Simulation summary

formula; system; theory; remark; result
amorphous In-Zn oxide (In:Zn = 2:1); In atom (bonded to 6 O at 2.08 to 2.34 Å), defect-free, quenched sample 5; r²SCAN; "such values missed their lab check, which had only other elements; a learned potential made the glass"; "quadrupole coupling C_Q of ¹¹⁵In 256 MHz; field-gradient asymmetry η 0.68"
amorphous indium gallium zinc oxide with an atomic ratio of In:Ga:Zn = 3:2:1; "In atom (with a share of the trapped electrons; neighbours O at 2.11, 2.17, 2.20 and 2.31 Å; nearest metal Ga at 2.64 Å; 1.86 Å from the defect) at an O vacancy with one H 2.9 Å away (charge -1; as H on metal; the missing O was bonded to 1 In, 1 Ga and 2 Zn; the metals nearest to the vacant site are Ga at 1.7 Å, In at 1.9 Å, Zn at 2.2 Å, Zn at 2.3 Å and In at 3.6 Å)"; r²SCAN; "such values missed their lab check, which had only other elements; a learned potential made the glass; it may ionize in a larger cell; metals trap two of the electrons, and in HSE06 such forms are almost never as stable as charge +1"; "quadrupole coupling C_Q of ¹¹⁵In -203 MHz; field-gradient asymmetry η 0.74"
amorphous In-Ga-O with In:Ga = 3:1; In atom (bonded to 6 O at 2.16 to 2.27 Å), pristine structure from quench run 8; HSE06 on r2SCAN geometries; "such values missed their lab check, which had only other elements; a learned potential made the glass"; quadrupole coupling C_Q of ¹¹⁵In 112 MHz
amorphous indium gallium zinc oxide with an atomic ratio of In:Ga:Zn = 10:1:1; "In atom (bonded to 5 O; 3.47 Å from the defect) at interstitial H (charge -1; as H on metal; nearest metals In at 1.7 Å, In at 2.0 Å, In at 3.1 Å, In at 3.5 Å and Ga at 3.7 Å)"; HSE06 on r2SCAN geometries; "such values missed their lab check, which had only other elements; a learned potential made the glass; usually not the lowest form at this charge"; quadrupole coupling C_Q of ¹¹⁵In 317 MHz
amorphous In-Zn-O with In:Zn = 5:1; In atom (bonded to 5 O at 2.11 to 2.28 Å), pristine structure from quench run 4; r²SCAN; "such values missed their lab check, which had only other elements; a learned potential made the glass"; "quadrupole coupling C_Q of ¹¹⁵In 306 MHz; field-gradient asymmetry η 0.65"
amorphous indium gallium zinc oxide with an atomic ratio of In:Ga:Zn = 4:1:1; "In atom (bonded to 6 O; to 4 O without the defect; 3.11 Å from the defect) at interstitial H (charge -1; as a hydroxyl; nearest metals In at 2.6 Å, In at 2.6 Å, In at 2.7 Å, Ga at 3.1 Å and In at 3.1 Å)"; HSE06 on r2SCAN geometries; "such values missed their lab check, which had only other elements; a learned potential made the glass; metals trap two of the electrons, and in HSE06 such forms are almost never as stable as charge +1; includes a lasting rearrangement of the glass"; quadrupole coupling C_Q of ¹¹⁵In -275 MHz
amorphous In-Ga-O with In:Ga = 2:1; In atom (bonded to 6 O at 2.13 to 2.24 Å), pristine structure from quench run 5; HSE06 on r2SCAN geometries; "such values missed their lab check, which had only other elements; a learned potential made the glass"; quadrupole coupling C_Q of ¹¹⁵In -163 MHz
amorphous In-Zn oxide (In:Zn = 1:1); "In atom (with a share of the trapped electrons; neighbours O at 2.12, 2.23, 2.36 and 2.39 Å; nearest metal Zn at 2.63 Å; 1.79 Å from the defect) at an O vacancy with one H 4.1 Å away (charge -1; as H on metal; the missing O was bonded to 2 In and 2 Zn; the metals nearest to the vacant site are Zn at 1.6 Å, In at 1.8 Å, In at 2.5 Å, In at 3.1 Å and Zn at 3.3 Å)"; r²SCAN; "such values missed their lab check, which had only other elements; a learned potential made the glass; metals trap two of the electrons, and in HSE06 such forms are almost never as stable as charge +1"; "quadrupole coupling C_Q of ¹¹⁵In -319 MHz; field-gradient asymmetry η 0.53"
amorphous In-Ga-Zn oxide (In:Ga:Zn = 3:1:1); "In atom (bonded to 5 O and 1 H; to 5 O without the defect; 2.29 Å from the defect) at interstitial H (charge -1; as H on metal; nearest metals Zn at 1.6 Å, In at 1.9 Å, In at 2.3 Å, Zn at 3.0 Å and Zn at 3.5 Å)"; HSE06 on r2SCAN geometries; "such values missed their lab check, which had only other elements; a learned potential made the glass; usually not the lowest form at this charge"; quadrupole coupling C_Q of ¹¹⁵In -192 MHz
amorphous In2O3; "In atom (bonded to 5 O; to 6 O without the defect; 2.68 Å from the defect) at an O vacancy (charge +2; the missing O was bonded to 4 In; nearest metals In at 2.1 Å, In at 2.3 Å, In at 2.6 Å, In at 2.7 Å and In at 3.3 Å)"; r²SCAN; "such values missed their lab check, which had only other elements; a learned potential made the glass"; "quadrupole coupling C_Q of ¹¹⁵In 213 MHz; field-gradient asymmetry η 0.35"